Simulation summary

formula; symmetry; theory; result
phenanthrene (C14H10); -; HSE06+D3; calculated direct band gap 3.713 eV
CsS3; P-1; r2SCANh; calculated band-gap energy 2.4 eV
CuSbF6; P3m1; LDA+U; magnetization M 0.1 μB per atom
C16H24I4CuN2; C2; rVV10; incompressibility 11 GPa